Simulation summary

With r²SCAN, we obtain for a (1 0 0)-oriented surface of tetragonal Mo5 V1 W2 (space group I4/mmm, no. 139) (top layer a half-occupied layer of Mo, then VW₂Mo) a surface energy of 3.71 J/m^2.
With r²SCAN, we obtain for the (100) surface of TmNiBi (space group F-43m) (ending in half a plane of Ni over TmBi) a surface energy of 1.26 J/m^2.
With r2SCAN+rVV10, we obtain for a (1 1 0)-oriented surface of orthorhombic tellurium dioxide (space group Pmc2₁, no. 26) (top layer O, then TeO) a surface energy of 0.52 J/m^2.
Calculations on a (1 0 1)-oriented surface of tetragonal Mg1 O4 V2 (space group I4₁/a, no. 88) (top layer a half-occupied layer of V, then Mg) with r2SCAN+U yield a surface energy of 1.80 J/m^2.
Calculations on a (1 1 0)-oriented surface of orthorhombic iron(II,III) oxide (space group Imma, no. 74) (top layer a half-occupied layer of Fe, then Fe₂O₄) with r²SCAN yield a surface energy of 1.16 J/m^2.
With r²SCAN, we obtain for a (0 0 1)-oriented surface of famatinite Cu₃SbS₄ (space group I4̄2m, no. 121) (top layer a half-occupied layer of Cu, then 2 S) a surface energy of 0.44 J/m^2.
Calculations on a (1 0 0)-oriented surface of tetragonal In2 S4 Te1 (space group I4/m, no. 87) (top layer 2 S, then In₂Te) with r2SCAN+rVV10 yield a surface energy of 0.39 J/m^2.
With r2SCAN+rVV10, we obtain for a (1 0 0)-oriented surface of pyrite-type manganese ditelluride (space group Pa3̄, no. 205) (top layer a half-occupied layer of Mn, then Te) a surface energy of 0.72 J/m^2.
Calculations on a (0 1 0)-oriented surface of monoclinic ordered Hg₀.₅Cd₀.₅Te (space group Cm, no. 8) (top layer HgCdTe₂, then HgCdTe₂) with r2SCAN+rVV10 yield a surface energy of 0.28 J/m^2.
Calculations on a (1 1 0)-oriented surface of pseudobrookite ferric titanate (top layer 2 O, then O) with r2SCAN+U yield a surface energy of 0.96 J/m^2.
Calculations on a (3 1 1)-oriented surface of monoclinic Gd2 O4 Zn1 (space group C2/m, no. 12) (top layer a half-occupied layer of Gd₂ZnO, then a half-occupied layer of O, a half-occupied layer of O, a half-occupied layer of Gd₂ZnO and Gd₂ZnO) with r²SCAN yield a surface energy of 0.87 J/m^2.
Calculations on the (001) surface of SmMn2Si2 (space group I4/mmm) (ending in half a plane of Sm over Si) with r²SCAN yield a surface energy of 1.67 J/m^2.
Calculations on a (1 0 3)-oriented surface of tetragonal Pd2 Si2 Tm1 (space group I4/mmm, no. 139) (top layer Pd, then Si) with r²SCAN yield a surface energy of 1.40 J/m^2.
Calculations on the (10-11) surface of Zr5Al3 (space group P63/mcm) (ending in Zr over Al) with r²SCAN yield a surface energy of 1.80 J/m^2.
With r²SCAN, we obtain for the (10-10) surface of Bi3(TeO6)(BO3) (space group P63) (ending in 2 O over O) a surface energy of 0.88 J/m^2.
With r²SCAN, we obtain for the (10-11) surface of Co3In2S2 (space group R-3m) (ending in half a plane of CoIn over S) a surface energy of 1.12 J/m^2.